We ran r2SCAN meta-GGA on TiTa2Ge6 (C222) and found that its ΔEf is -0.28 eV atom⁻¹.